Relaxed structures from a DFT study of Si on C's site near the interface of SiO2 on 4H-SiC(11-20)

They can include metastable forms and reference structures, such as a clean host or a free molecule. Learned potentials proposed many of the starting structures, and made any amorphous part.

A periodic cell (C79H4O57Si107, charge -2), relaxed in r2SCAN:
247
Lattice="10.6618 0 0 0 10.0772 0 0.455 0.5969 26.1351" pbc="T T T"
C 8.103 2.12 0.516
Si 2.806 0.162 0.617
C 2.822 2.085 0.581
C 4.552 7.085 0.647
C 6.42 9.526 0.612
Si 8.121 0.218 0.711
Si 4.571 5.195 0.714
C 10.051 7.23 0.733
Si 6.344 7.63 0.659
C 1.086 9.522 0.748
Si 1.018 2.641 0.763
Si 6.33 2.732 0.767
C 0.933 4.538 0.768
C 6.337 4.605 0.808
Si 9.921 5.361 0.78
Si 1.177 7.677 0.879
Si 9.021 2.738 2.136
Si 0.129 0.18 2.222
Si 5.451 0.158 2.163
Si 3.697 2.677 2.186
C 3.686 4.562 2.232
C 7.272 7.117 2.214
Si 3.721 7.721 2.247
Si 9.05 7.78 2.232
C 3.677 9.626 2.188
C 9.016 9.668 2.223
C 5.463 2.047 2.253
C 0.121 2.065 2.254
C 9.029 4.63 2.26
Si 1.912 5.172 2.284
Si 7.249 5.233 2.306
C 1.984 7.042 2.359
C 2.797 2.07 3.735
C 8.136 2.099 3.713
C 6.361 9.627 3.72
Si 2.805 0.177 3.751
Si 8.132 0.205 3.762
Si 1.014 2.691 3.794
Si 6.353 2.692 3.785
C 1.02 4.573 3.808
C 6.352 4.583 3.806
Si 4.579 5.21 3.784
Si 9.912 5.223 3.806
C 4.614 7.11 3.769
C 9.918 7.126 3.775
Si 1.04 7.73 3.821
Si 6.383 7.742 3.767
C 1.031 9.62 3.756
Si 0.14 0.18 5.314
Si 5.47 0.178 5.293
C 0.132 2.071 5.317
C 5.467 2.072 5.311
Si 3.688 2.696 5.299
Si 9.02 2.705 5.296
C 3.691 4.587 5.313
C 9.022 4.592 5.323
Si 1.915 5.216 5.341
Si 7.245 5.22 5.34
C 1.926 7.112 5.335
C 7.257 7.117 5.305
Si 3.704 7.736 5.317
Si 9.029 7.745 5.322
C 3.694 9.625 5.289
C 9.019 9.637 5.295
C 2.801 2.076 6.831
C 8.131 2.079 6.83
C 4.589 7.116 6.845
C 9.919 7.12 6.847
C 1.028 9.63 6.843
C 6.359 9.63 6.829
Si 2.806 0.18 6.85
Si 8.137 0.185 6.852
Si 1.022 2.7 6.869
Si 6.353 2.7 6.863
C 1.027 4.588 6.863
C 6.357 4.59 6.861
Si 4.581 5.221 6.866
Si 9.914 5.223 6.867
Si 1.037 7.74 6.873
Si 6.365 7.741 6.855
C 5.464 2.079 8.39
C 10.794 2.079 8.397
Si 3.686 2.704 8.389
Si 9.019 2.704 8.392
C 3.694 4.593 8.391
C 9.024 4.592 8.386
Si 1.917 5.228 8.413
Si 7.249 5.225 8.407
C 1.923 7.121 8.384
C 7.255 7.12 8.38
Si 3.698 7.739 8.403
Si 9.034 7.742 8.403
C 3.696 9.63 8.381
C 9.026 9.632 8.382
Si 5.471 10.26 8.392
Si 10.805 10.261 8.405
C 2.795 2.08 9.905
C 8.123 2.076 9.916
Si 6.349 2.706 9.949
C 1.032 4.594 9.934
C 6.36 4.593 9.931
Si 4.583 5.232 9.95
Si 9.922 5.226 9.933
C 4.595 7.123 9.924
C 9.927 7.118 9.919
Si 6.368 7.744 9.936
C 1.032 9.636 9.926
C 6.361 9.636 9.919
Si 2.807 10.259 9.944
Si 8.14 10.257 9.941
Si 1.017 2.709 9.959
Si 1.046 7.741 9.958
Si 3.671 2.718 11.449
C 9.029 4.59 11.447
C 1.928 7.126 11.445
C 7.277 7.125 11.447
C 5.447 2.089 11.482
C 10.775 2.087 11.495
Si 9.011 2.704 11.461
C 3.697 4.599 11.473
Si 7.257 5.233 11.473
Si 1.924 5.255 11.491
Si 3.687 7.731 11.494
Si 9.069 7.737 11.49
C 3.701 9.627 11.474
C 9.039 9.628 11.461
Si 5.468 10.27 11.479
Si 10.815 10.259 11.495
C 2.735 2.067 12.911
C 8.082 2.05 12.975
Si 6.33 2.724 13.042
C 1.067 4.62 13.023
C 6.365 4.61 13.011
Si 4.578 5.238 13.041
Si 9.956 5.245 12.972
C 4.611 7.119 13.003
C 9.966 7.112 13.002
Si 6.367 7.762 12.983
C 1.031 9.649 13.005
C 6.38 9.652 12.984
Si 8.156 10.222 13.022
Si 2.784 10.257 13.018
Si 1.014 2.761 13.055
Si 1.164 7.721 13.205
Si 3.578 2.663 14.408
Si 8.951 2.745 14.414
C 10.683 2.077 14.549
C 8.997 4.604 14.458
Si 7.28 5.334 14.49
C 7.292 7.188 14.493
Si 9.08 7.677 14.548
C 9.102 9.542 14.534
C 3.794 9.653 14.495
Si 10.799 10.262 14.517
C 5.356 2.068 14.578
C 3.742 4.518 14.58
Si 1.96 5.361 14.624
Si 3.694 7.758 14.589
Si 5.523 10.256 14.555
H 8.586 9.924 15.421
Si 1.691 7.42 15.525
H 2.78 2.302 15.608
O 0.866 4.802 15.779
O 4.818 7.354 15.819
O 6.304 9.518 15.81
O 8.384 2.31 15.919
O 5.464 2.718 15.897
O 6.435 5.027 15.858
Si 9.972 5.236 15.916
O 9.606 6.833 15.914
O 0.896 10.012 15.938
O 3.468 10.084 15.87
O 10.92 2.407 15.994
Si 4.982 4.316 15.973
Si 6.346 7.865 15.955
Si 2.192 0.482 16.801
Si 9.596 2.762 16.92
O 9.502 4.368 17.232
O 1.44 7.321 17.284
O 4.367 4.623 17.436
O 7.022 7.492 17.405
O 9.586 1.998 18.32
Si 1.648 7.682 18.808
Si 7.164 8.085 18.897
Si 4.551 4.286 18.985
O 8.562 8.903 19.017
O 3.217 8.074 19.061
O 5.817 8.951 19.122
O 3.935 2.851 19.325
O 0.583 8.837 19.291
O 6.12 4.269 19.373
O 3.833 10.44 19.675
Si 4.35 8.947 19.783
Si 9.307 2.07 19.899
O 3.793 5.363 19.91
O 1.408 6.459 19.887
Si 9.838 9.184 19.985
O 7.216 7.042 20.14
O 7.763 2.401 20.218
Si 3.299 1.721 20.251
O 1.697 1.885 20.272
O 9.729 0.639 20.475
O 10.18 3.181 20.69
Si 6.876 3.663 20.664
Si 2.477 5.671 20.797
Si 0.991 2.925 21.283
O 7.746 4.834 21.346
O 4.504 8.532 21.345
O 1.788 4.324 21.358
O 9.736 8.388 21.389
Si 7.186 6.326 21.584
O 3.692 1.797 21.825
O 5.806 3.237 21.778
O 3.017 6.5 22.094
O 5.677 6.334 22.186
Si 4.395 7.307 22.38
Si 4.987 2.196 22.673
O 8.119 6.986 22.735
O 0.984 2.283 22.787
Si 8.992 8.342 22.807
O 5.889 0.905 22.984
O 7.992 9.569 23.13
Si 7.188 0.654 23.914
O 8.069 2.024 23.923
O 4.411 7.896 23.891
O 10.037 3.775 24.05
O 10.131 8.277 23.967
O 4.543 2.884 24.057
Si 0.854 3.127 24.154
O 2.226 4.01 24.327
O 7.592 4.562 24.433
Si 8.639 3.3 24.743
Si 3.637 3.665 25.121
Si 3.967 8.353 25.364
Si 10.303 8.982 25.402
O 6.477 10.47 25.376
O 4.316 5.097 25.526
Si 7.769 5.799 25.5
O 7.45 7.423 25.46
O 0.97 9.959 25.518
O 3.872 9.993 25.473
O 9.152 10.121 25.522
O 0.759 2.454 25.63
H 6.019 2.89 25.737
O 9.379 5.66 25.674
O 2.475 7.749 25.692
H 1.914 5.532 26.032

A periodic cell (C79H4O57Si107, charge +3, net moment 1 μB), relaxed in r2SCAN:
247
Lattice="10.6618 0 0 0 10.0772 0 0.455 0.5969 26.1351" pbc="T T T"
C 8.098 2.112 0.52
Si 2.843 0.186 0.6
C 2.845 2.093 0.555
C 6.426 9.516 0.632
Si 8.116 0.223 0.727
Si 1.031 2.622 0.734
Si 4.572 5.197 0.72
C 4.553 7.084 0.673
Si 6.345 7.621 0.667
C 1.085 9.552 0.714
Si 6.324 2.724 0.759
C 0.929 4.523 0.762
C 6.332 4.596 0.806
Si 9.908 5.324 0.779
C 10.041 7.212 0.753
Si 1.158 7.596 0.885
Si 9.013 2.711 2.121
Si 5.454 0.145 2.17
C 0.131 2.029 2.234
Si 3.702 2.668 2.174
C 3.683 4.554 2.237
C 7.266 7.094 2.226
C 3.672 9.615 2.187
C 9.01 9.641 2.238
Si 0.104 0.145 2.268
C 5.462 2.033 2.252
C 9.025 4.601 2.262
Si 1.908 5.144 2.275
Si 7.241 5.209 2.3
Si 3.727 7.715 2.252
Si 9.029 7.755 2.254
C 1.983 7.04 2.373
Si 2.803 0.16 3.744
C 2.795 2.049 3.728
C 8.134 2.071 3.712
C 6.351 9.601 3.73
Si 8.118 0.182 3.768
Si 1.017 2.661 3.779
Si 6.348 2.67 3.775
C 1.012 4.548 3.803
C 6.345 4.558 3.807
Si 4.574 5.189 3.78
Si 9.903 5.193 3.8
C 4.604 7.088 3.779
C 9.91 7.096 3.784
Si 1.026 7.703 3.832
Si 6.372 7.717 3.768
C 1.028 9.591 3.767
Si 0.125 0.152 5.311
Si 5.458 0.15 5.285
C 0.125 2.04 5.308
C 5.461 2.041 5.309
Si 3.684 2.666 5.283
Si 9.012 2.675 5.281
C 3.683 4.555 5.313
C 9.012 4.56 5.323
Si 1.911 5.182 5.328
Si 7.236 5.189 5.328
C 1.916 7.077 5.345
C 7.244 7.085 5.312
Si 3.693 7.707 5.311
Si 9.012 7.714 5.315
C 3.682 9.595 5.292
C 9.008 9.605 5.3
C 2.791 2.039 6.826
C 8.12 2.043 6.829
Si 1.015 2.664 6.841
Si 6.344 2.664 6.844
Si 4.574 5.183 6.846
Si 9.903 5.187 6.848
C 9.903 7.083 6.849
Si 6.346 7.705 6.84
C 1.014 9.591 6.848
C 6.342 9.593 6.834
Si 2.791 10.222 6.833
Si 8.117 10.229 6.836
C 1.015 4.551 6.859
C 6.346 4.552 6.86
C 4.573 7.078 6.852
Si 1.016 7.704 6.859
C 5.452 2.035 8.388
C 10.781 2.038 8.382
Si 3.678 2.656 8.362
Si 9.006 2.664 8.368
C 3.682 4.546 8.386
C 9.013 4.551 8.383
Si 1.91 5.181 8.38
Si 7.237 5.182 8.383
C 1.905 7.074 8.393
C 7.231 7.077 8.383
Si 3.678 7.697 8.381
Si 9.005 7.705 8.37
C 3.674 9.584 8.384
C 9.002 9.593 8.379
Si 5.449 10.219 8.371
Si 10.779 10.223 8.378
C 2.784 2.023 9.902
C 8.109 2.037 9.918
Si 1.011 2.657 9.906
Si 6.337 2.655 9.922
C 1.022 4.546 9.925
C 6.351 4.542 9.928
Si 4.579 5.171 9.91
Si 9.907 5.182 9.899
C 4.559 7.063 9.93
C 9.898 7.077 9.909
Si 1.009 7.701 9.905
Si 6.33 7.697 9.905
C 1.002 9.588 9.933
C 6.328 9.586 9.921
Si 2.783 10.206 9.919
Si 8.103 10.223 9.904
Si 3.675 2.63 11.423
Si 8.991 2.661 11.444
C 9.028 4.544 11.443
Si 1.937 5.179 11.427
Si 7.247 5.171 11.445
C 7.226 7.066 11.44
Si 8.979 7.711 11.407
Si 10.756 10.232 11.447
C 5.448 2.027 11.483
C 10.757 2.042 11.452
C 3.697 4.525 11.461
C 1.897 7.07 11.46
Si 3.68 7.674 11.468
C 3.669 9.554 11.483
C 8.983 9.598 11.451
Si 5.438 10.211 11.457
C 2.74 1.962 12.912
Si 9.92 5.211 12.932
C 9.846 7.087 12.944
Si 0.9 7.747 12.892
C 8.096 2.034 13.018
Si 1.014 2.636 12.955
Si 6.337 2.636 13.032
C 1.067 4.537 12.992
C 6.397 4.529 13.023
Si 4.63 5.11 12.978
C 4.611 6.994 12.993
Si 6.367 7.702 12.968
C 0.959 9.619 13.031
C 6.313 9.584 12.995
Si 2.749 10.154 13.004
Si 8.091 10.213 12.991
Si 3.602 2.454 14.432
Si 2.125 4.936 14.422
C 10.739 2.112 14.491
Si 8.996 2.754 14.452
C 9.062 4.639 14.483
Si 7.289 5.286 14.497
C 7.256 7.143 14.524
Si 8.987 7.732 14.484
C 9.012 9.573 14.494
Si 10.69 10.306 14.54
C 5.384 1.938 14.57
C 3.816 4.346 14.57
Si 3.949 7.552 14.604
C 3.677 9.43 14.573
Si 5.478 10.132 14.584
Si 1.699 7.18 14.949
H 8.488 9.922 15.393
O 1.104 5.607 15.629
H 2.905 2.033 15.653
O 0.498 2.723 15.789
O 9.708 7.021 15.835
O 5.527 2.579 15.881
O 6.471 4.922 15.86
Si 10.002 5.426 15.87
O 4.858 7.208 15.915
O 6.234 9.433 15.859
O 3.172 9.703 15.931
O 8.622 2.401 16.029
Si 5.051 4.162 16.023
Si 6.393 7.802 16.061
O 0.588 9.97 16.051
Si 1.78 8.942 16.357
Si 9.911 2.891 16.916
O 9.896 4.527 17.195
O 4.339 4.564 17.386
O 7.102 7.481 17.471
O 1.581 8.03 17.639
O 10.001 2.139 18.302
Si 4.504 4.366 18.989
Si 7.263 8.134 18.975
O 8.691 8.917 19.004
O 5.913 9.019 19.142
O 3.983 2.904 19.324
Si 1.722 8.02 19.262
O 6.058 4.498 19.371
O 3.313 8.163 19.432
O 3.919 0.457 19.72
O 0.684 9.18 19.673
Si 9.389 2.249 19.816
O 7.848 2.684 19.776
O 3.635 5.448 19.771
O 1.339 6.638 20.006
Si 4.525 9.085 19.966
Si 9.799 9.358 20.125
O 7.298 7.115 20.212
Si 3.339 1.812 20.295
O 1.736 1.993 20.251
O 9.536 0.813 20.496
Si 6.916 3.756 20.532
O 10.222 3.31 20.691
Si 2.459 5.775 20.829
Si 1.024 3.015 21.293
O 7.788 4.852 21.314
O 1.803 4.427 21.399
O 9.643 8.518 21.471
O 4.766 8.668 21.502
O 5.943 3.107 21.622
Si 7.236 6.327 21.625
O 3.695 1.922 21.861
O 3.094 6.638 22.045
O 5.709 6.311 22.176
Si 4.498 7.359 22.42
Si 5.048 2.266 22.651
O 0.997 2.317 22.762
O 8.156 6.947 22.801
Si 8.944 8.348 22.895
O 5.841 0.929 23.036
O 7.909 9.523 23.245
O 8.063 2.005 23.934
Si 7.138 0.668 23.953
O 4.644 3.062 23.989
O 4.476 7.859 23.951
O 10.137 8.275 24.001
Si 0.86 3.134 24.143
O 10.039 3.769 24.062
O 2.233 4.013 24.324
O 7.587 4.55 24.433
Si 8.636 3.29 24.734
Si 3.666 3.705 25.084
Si 3.985 8.343 25.39
Si 10.264 8.943 25.44
O 6.455 10.498 25.428
O 4.288 5.142 25.54
Si 7.762 5.792 25.49
O 7.455 7.423 25.473
O 3.863 9.982 25.471
O 0.781 2.423 25.608
O 0.998 9.931 25.585
O 9.208 10.151 25.552
H 6.007 2.883 25.735
O 9.375 5.665 25.669
O 2.47 7.758 25.697
H 1.907 5.512 26.022

A periodic cell (C79H4O57Si107, charge +2), relaxed in r2SCAN:
247
Lattice="10.6618 0 0 0 10.0772 0 0.455 0.5969 26.1351" pbc="T T T"
C 8.099 2.111 0.521
Si 2.81 0.156 0.612
C 2.838 2.079 0.561
C 6.416 9.519 0.641
Si 8.115 0.213 0.723
Si 4.571 5.196 0.726
C 4.556 7.08 0.68
C 10.054 7.219 0.748
Si 6.344 7.623 0.668
Si 1.028 2.631 0.752
Si 6.327 2.724 0.765
C 0.933 4.527 0.767
C 6.333 4.595 0.813
Si 9.921 5.35 0.774
C 1.093 9.513 0.757
Si 1.18 7.667 0.884
Si 9.021 2.725 2.122
Si 5.446 0.144 2.17
Si 0.127 0.168 2.217
C 0.122 2.051 2.249
Si 3.699 2.664 2.171
C 3.683 4.546 2.241
C 7.271 7.102 2.226
Si 9.046 7.766 2.232
C 3.673 9.613 2.197
C 9.016 9.653 2.233
C 5.46 2.032 2.256
C 9.025 4.614 2.26
Si 1.91 5.157 2.276
Si 7.248 5.218 2.299
Si 3.717 7.711 2.255
C 1.983 7.026 2.371
Si 2.795 0.159 3.74
C 2.79 2.05 3.731
C 8.131 2.079 3.714
C 6.354 9.606 3.732
Si 8.124 0.187 3.752
Si 1.01 2.672 3.776
Si 6.349 2.674 3.771
C 1.012 4.552 3.809
C 6.345 4.563 3.808
Si 4.575 5.19 3.774
Si 9.907 5.204 3.792
C 4.608 7.09 3.783
C 9.912 7.104 3.784
Si 1.031 7.71 3.813
Si 6.375 7.723 3.76
C 1.024 9.599 3.763
Si 0.126 0.155 5.294
Si 5.457 0.154 5.277
C 0.122 2.045 5.312
C 5.458 2.046 5.31
Si 3.681 2.67 5.276
Si 9.012 2.68 5.274
C 3.682 4.559 5.314
C 9.012 4.566 5.323
Si 1.909 5.19 5.32
Si 7.238 5.195 5.322
C 1.916 7.085 5.345
C 7.246 7.091 5.312
Si 3.692 7.711 5.304
Si 9.016 7.721 5.303
C 3.682 9.599 5.294
C 9.008 9.611 5.299
Si 8.117 0.157 6.825
C 2.788 2.043 6.827
C 8.118 2.05 6.83
Si 1.012 2.668 6.834
Si 6.342 2.669 6.837
Si 4.573 5.188 6.839
Si 9.903 5.193 6.84
C 9.903 7.089 6.848
Si 1.017 7.711 6.85
Si 6.347 7.711 6.832
C 1.012 9.597 6.847
C 6.342 9.598 6.834
Si 2.789 10.226 6.826
C 1.015 4.556 6.86
C 6.346 4.557 6.861
C 4.574 7.082 6.853
C 5.45 2.04 8.388
C 10.78 2.043 8.384
Si 3.676 2.661 8.355
Si 9.004 2.669 8.362
C 3.682 4.551 8.386
C 9.012 4.556 8.383
Si 1.909 5.187 8.373
Si 7.236 5.187 8.376
C 1.904 7.08 8.393
C 7.231 7.082 8.383
Si 3.678 7.702 8.374
Si 9.005 7.711 8.362
C 3.673 9.589 8.384
C 9.001 9.599 8.378
Si 5.448 10.224 8.364
Si 10.778 10.228 8.369
C 2.783 2.029 9.902
C 8.107 2.042 9.918
Si 1.009 2.662 9.9
Si 6.335 2.66 9.916
C 6.35 4.547 9.928
C 1.021 4.552 9.925
Si 4.578 5.176 9.904
Si 9.906 5.187 9.892
C 4.559 7.068 9.93
C 9.898 7.082 9.909
Si 1.009 7.707 9.898
Si 6.33 7.702 9.899
C 1.001 9.593 9.932
C 6.327 9.591 9.92
Si 2.782 10.211 9.912
Si 8.102 10.228 9.897
Si 3.673 2.635 11.418
Si 8.989 2.666 11.439
C 9.027 4.549 11.441
Si 1.935 5.184 11.421
Si 7.246 5.177 11.439
C 7.225 7.071 11.439
Si 8.978 7.717 11.401
C 8.982 9.603 11.45
Si 10.755 10.237 11.442
C 5.446 2.033 11.482
C 10.756 2.047 11.453
C 3.696 4.53 11.461
C 1.896 7.075 11.459
Si 3.68 7.679 11.463
C 3.668 9.559 11.483
Si 5.438 10.216 11.452
C 2.738 1.967 12.912
Si 9.919 5.216 12.927
C 9.845 7.092 12.942
Si 0.899 7.753 12.886
C 8.094 2.039 13.018
Si 1.012 2.642 12.953
Si 6.335 2.641 13.028
C 1.065 4.542 12.99
C 6.396 4.534 13.022
Si 4.63 5.115 12.974
C 4.611 6.999 12.991
Si 6.367 7.707 12.964
C 0.958 9.624 13.03
C 6.312 9.588 12.993
Si 2.748 10.159 13
Si 8.09 10.218 12.986
Si 3.601 2.461 14.429
Si 2.125 4.944 14.417
C 10.737 2.117 14.492
Si 8.994 2.759 14.451
C 9.061 4.645 14.481
Si 7.286 5.292 14.494
C 7.255 7.149 14.523
Si 8.986 7.737 14.479
C 9.011 9.578 14.492
Si 10.69 10.31 14.537
C 5.383 1.944 14.567
C 3.815 4.351 14.569
Si 3.949 7.558 14.6
C 3.676 9.436 14.57
Si 5.477 10.137 14.578
Si 1.699 7.186 14.944
H 8.489 9.927 15.391
O 1.104 5.613 15.626
H 2.907 2.041 15.653
O 0.495 2.725 15.792
O 9.708 7.027 15.832
O 5.528 2.584 15.878
O 6.469 4.928 15.859
Si 10.002 5.432 15.866
O 4.857 7.216 15.913
O 6.232 9.441 15.856
O 3.17 9.708 15.929
O 8.619 2.408 16.028
Si 5.05 4.166 16.023
O 0.587 9.972 16.049
Si 6.392 7.809 16.059
Si 1.78 8.944 16.355
Si 9.907 2.897 16.918
O 9.894 4.535 17.192
O 4.338 4.561 17.388
O 7.099 7.492 17.471
O 1.581 8.03 17.635
O 9.994 2.151 18.305
Si 4.505 4.352 18.992
Si 7.258 8.142 18.98
O 8.688 8.922 19.005
O 5.909 9.028 19.143
O 3.986 2.886 19.316
Si 1.725 8.011 19.261
O 6.06 4.483 19.366
O 3.319 8.146 19.421
O 0.684 9.168 19.672
O 3.888 10.52 19.712
Si 9.392 2.25 19.828
O 7.848 2.677 19.792
O 3.634 5.431 19.776
O 1.343 6.626 19.996
Si 4.518 9.082 19.967
Si 9.8 9.35 20.133
O 7.289 7.113 20.204
Si 3.336 1.806 20.3
O 1.735 2 20.258
O 9.55 0.81 20.492
Si 6.912 3.752 20.543
O 10.224 3.31 20.7
Si 2.46 5.77 20.836
Si 1.024 3.013 21.314
O 7.785 4.858 21.308
O 1.801 4.427 21.407
O 9.636 8.507 21.469
O 4.757 8.67 21.501
O 5.932 3.115 21.627
Si 7.231 6.331 21.627
O 3.705 1.909 21.859
O 3.091 6.646 22.04
O 5.699 6.313 22.162
Si 4.495 7.364 22.431
Si 5.051 2.261 22.666
O 1 2.311 22.773
O 8.148 6.952 22.795
Si 8.943 8.351 22.908
O 5.853 0.931 23.039
O 7.899 9.529 23.218
O 8.064 2.012 23.931
Si 7.15 0.667 23.967
O 4.636 3.059 23.993
O 10.037 3.763 24.049
O 4.482 7.861 23.955
O 10.13 8.277 23.999
Si 0.856 3.127 24.163
O 2.235 4.001 24.324
O 7.587 4.552 24.434
Si 8.638 3.293 24.744
Si 3.66 3.693 25.104
Si 3.977 8.342 25.4
Si 10.305 8.984 25.43
O 6.452 10.503 25.432
O 4.293 5.131 25.545
Si 7.765 5.79 25.5
O 7.446 7.417 25.472
O 0.975 9.951 25.533
O 3.876 9.98 25.479
O 9.149 10.115 25.541
O 0.763 2.441 25.63
H 6.005 2.886 25.742
O 9.376 5.651 25.675
O 2.484 7.736 25.704
H 1.915 5.526 26.034

A periodic cell (C79H4O57Si107, charge -1, net moment 1 μB), relaxed in r2SCAN:
247
Lattice="10.6618 0 0 0 10.0772 0 0.455 0.5969 26.1351" pbc="T T T"
C 8.103 2.123 0.518
Si 2.803 0.164 0.616
C 2.82 2.087 0.583
C 4.546 7.087 0.641
C 6.419 9.526 0.608
Si 8.119 0.219 0.709
Si 4.569 5.196 0.712
C 10.047 7.232 0.738
Si 6.34 7.631 0.657
Si 1.017 2.644 0.763
Si 6.329 2.733 0.766
C 0.931 4.541 0.773
C 6.335 4.605 0.811
Si 9.919 5.363 0.783
C 1.083 9.524 0.752
Si 1.173 7.68 0.884
Si 9.019 2.741 2.136
Si 0.125 0.183 2.223
Si 5.447 0.161 2.159
Si 3.694 2.68 2.185
C 3.683 4.565 2.235
C 7.265 7.119 2.218
Si 3.717 7.723 2.245
Si 9.043 7.783 2.233
C 3.673 9.628 2.191
C 9.012 9.67 2.225
C 5.46 2.05 2.255
C 0.118 2.068 2.257
C 9.025 4.633 2.265
Si 1.909 5.174 2.287
Si 7.245 5.235 2.307
C 1.98 7.045 2.368
C 2.793 2.074 3.739
C 8.132 2.102 3.717
C 6.355 9.63 3.722
Si 2.801 0.18 3.751
Si 8.127 0.209 3.76
Si 1.01 2.694 3.795
Si 6.348 2.696 3.785
C 1.015 4.576 3.816
C 6.346 4.586 3.811
Si 4.574 5.213 3.785
Si 9.907 5.227 3.808
C 4.607 7.114 3.774
C 9.911 7.129 3.782
Si 1.034 7.733 3.826
Si 6.376 7.746 3.768
C 1.026 9.623 3.762
Si 0.134 0.184 5.314
Si 5.464 0.183 5.291
C 0.127 2.075 5.324
C 5.462 2.076 5.315
Si 3.683 2.7 5.299
Si 9.015 2.709 5.295
C 3.685 4.591 5.32
C 9.015 4.597 5.33
Si 1.909 5.22 5.345
Si 7.238 5.224 5.341
C 1.918 7.116 5.349
C 7.248 7.121 5.312
Si 3.696 7.74 5.32
Si 9.021 7.75 5.323
C 3.688 9.629 5.295
C 9.012 9.641 5.3
Si 8.128 0.19 6.85
C 2.795 2.082 6.838
C 8.124 2.085 6.836
C 6.351 9.635 6.835
Si 2.799 0.185 6.851
Si 1.016 2.706 6.87
Si 6.346 2.705 6.862
C 1.02 4.594 6.874
C 6.349 4.595 6.868
Si 4.574 5.226 6.869
Si 9.906 5.228 6.869
C 4.579 7.121 6.858
C 9.909 7.125 6.856
Si 1.027 7.745 6.882
Si 6.355 7.746 6.857
C 1.02 9.634 6.851
C 5.456 2.085 8.397
C 10.788 2.086 8.406
Si 3.678 2.709 8.39
Si 9.011 2.71 8.391
C 3.686 4.599 8.402
C 9.015 4.598 8.394
Si 1.909 5.232 8.419
Si 7.239 5.23 8.408
C 1.911 7.126 8.41
C 7.241 7.126 8.391
Si 3.687 7.745 8.411
Si 9.021 7.749 8.402
C 3.686 9.635 8.39
C 9.016 9.639 8.386
Si 5.462 10.267 8.391
Si 10.796 10.268 8.402
C 2.787 2.086 9.916
C 8.115 2.084 9.921
Si 6.34 2.711 9.948
C 6.35 4.599 9.94
Si 9.91 5.232 9.935
C 4.575 7.128 9.948
C 9.911 7.125 9.928
Si 6.35 7.751 9.938
C 1.022 9.643 9.932
C 6.348 9.642 9.926
Si 2.799 10.265 9.945
Si 8.127 10.266 9.935
Si 1.01 2.717 9.96
C 1.024 4.604 9.951
Si 4.573 5.235 9.955
Si 1.029 7.75 9.969
C 5.44 2.095 11.49
C 10.766 2.1 11.502
Si 3.664 2.719 11.454
Si 8.999 2.712 11.461
C 3.689 4.606 11.49
C 9.019 4.598 11.456
Si 7.243 5.238 11.476
Si 1.917 5.252 11.505
C 1.91 7.136 11.496
C 7.248 7.13 11.46
Si 3.679 7.741 11.515
Si 9.036 7.749 11.477
C 3.693 9.632 11.486
C 9.026 9.637 11.461
Si 5.462 10.277 11.48
Si 10.798 10.277 11.479
C 2.729 2.066 12.924
C 8.075 2.058 12.98
Si 6.326 2.73 13.044
C 1.061 4.62 13.044
C 6.357 4.617 13.023
Si 9.94 5.247 12.976
C 4.582 7.121 13.049
C 9.927 7.12 12.992
Si 6.359 7.769 12.998
C 1.014 9.67 12.995
C 6.371 9.656 12.991
Si 8.146 10.231 13.018
Si 2.782 10.261 13.023
Si 1.004 2.752 13.061
Si 4.569 5.23 13.058
Si 1.056 7.773 13.146
Si 3.585 2.64 14.421
Si 8.941 2.751 14.421
C 8.994 4.613 14.466
Si 7.273 5.336 14.499
C 7.288 7.192 14.509
Si 9.062 7.687 14.542
C 9.092 9.549 14.531
C 3.802 9.671 14.516
Si 10.78 10.277 14.507
C 5.367 2.071 14.585
C 10.673 2.081 14.562
C 3.742 4.494 14.602
Si 5.54 10.27 14.565
Si 1.959 5.244 14.652
Si 3.809 7.804 14.664
Si 1.764 7.367 15.402
H 8.582 9.934 15.42
H 2.788 2.28 15.621
O 0.866 4.791 15.827
O 6.329 9.538 15.818
O 8.371 2.32 15.92
O 5.476 2.708 15.906
O 6.429 5.03 15.863
Si 9.966 5.238 15.924
O 9.678 6.854 15.876
O 4.863 7.385 15.895
O 0.921 9.94 15.881
O 3.47 10.075 15.897
O 10.907 2.384 16.014
Si 4.991 4.298 16
Si 6.4 7.891 15.992
Si 2.164 0.458 16.803
Si 9.574 2.764 16.936
O 1.532 7.347 17.131
O 9.484 4.376 17.232
O 7.096 7.5 17.411
O 4.381 4.61 17.455
O 9.548 2.003 18.329
Si 1.696 7.643 18.694
Si 7.185 8.09 18.917
Si 4.598 4.251 19.001
O 3.253 8.049 18.979
O 8.578 8.905 19.038
O 5.829 8.955 19.086
O 0.59 8.75 19.201
O 3.963 2.822 19.32
O 6.173 4.202 19.356
O 3.796 10.414 19.622
O 1.472 6.379 19.721
Si 4.357 8.937 19.741
Si 9.328 2.046 19.922
O 3.869 5.339 19.931
Si 9.889 9.151 19.969
O 7.207 7.033 20.14
Si 3.313 1.696 20.245
O 1.716 1.891 20.262
O 7.792 2.354 20.294
O 9.822 0.615 20.442
O 10.199 3.175 20.683
Si 6.897 3.632 20.689
Si 2.505 5.662 20.74
Si 1.013 2.932 21.276
O 1.805 4.334 21.326
O 4.511 8.532 21.301
O 7.738 4.83 21.358
O 9.793 8.371 21.382
Si 7.178 6.323 21.592
O 3.715 1.742 21.813
O 5.793 3.232 21.778
O 2.991 6.541 22.024
O 5.667 6.346 22.192
Si 4.378 7.321 22.355
Si 4.993 2.174 22.675
O 8.127 6.998 22.718
O 1.007 2.301 22.781
Si 9.02 8.342 22.793
O 5.911 0.895 22.98
O 8.029 9.581 23.105
Si 7.212 0.648 23.909
O 8.079 2.026 23.924
O 4.372 7.909 23.866
O 10.04 3.778 24.044
O 10.142 8.272 23.967
O 4.527 2.862 24.052
Si 0.859 3.137 24.152
O 2.228 4.022 24.33
O 7.593 4.564 24.434
Si 8.644 3.305 24.742
Si 3.639 3.661 25.119
Si 3.956 8.355 25.355
Si 10.303 8.981 25.402
O 6.485 10.459 25.366
O 4.323 5.091 25.523
Si 7.768 5.799 25.502
O 7.449 7.423 25.46
O 0.967 9.961 25.524
O 3.869 9.995 25.473
O 9.149 10.118 25.52
O 0.761 2.46 25.628
H 6.017 2.885 25.737
O 9.378 5.658 25.678
O 2.469 7.75 25.698
H 1.913 5.534 26.038
